DFT results

Q: What does r²SCAN with half a core hole give for an O atom (neighbours Ga at 1.84 Å (which has 4 O), Zn at 1.93 Å (4 O), Zn at 2.05 Å (4 O), Zn at 2.27 Å (6 O)) in InGaZnO₄ (amorphous) (quenched structure 7, no defects, broadening of 1 eV, energy axis shifted so the ZnO peak matches experiment) (remark: such values missed their lab check; a learned potential made the glass)?
A: The E_onset (O K-edge, σ = 0.25 Mb) is 532.45 eV, the normalized first moment of the O K-edge XAS spectrum over 528–548 eV is 539.02 eV, the energy position of peak 1 of 2 in the O K-edge X-ray absorption near-edge structure is 535.2 eV and the position of the 2nd of 2 oxygen K-edge absorption peaks is 541.1 eV.